Formula, Symmetry, System, Method, Result
TaV2N, C2/m, "(001) surface, 8.4 Å film", DFT-PBEsol, net spin moment 0.3 Bohr magnetons per atom
(010)-oriented Al4GaP4As surface, Cm, 3.9 Å film, r²SCAN+D4, electron affinity (EA) 3.7 eV
Pt2IrCoSi2, P-4m2, -, HSE12, D(E) averaged from about 0.4 eV below to about 0.4 eV above EF 0.324 states/eV per atom
EuZn2Sn2, P4/nmm, "(100) surface, 4.5 Å film", PBEsol+SOC, highest spin moment of any atom 6.529 Bohr magnetons; magnitude of the largest atomic orbital magnetic moment 0.365 Bohr magnetons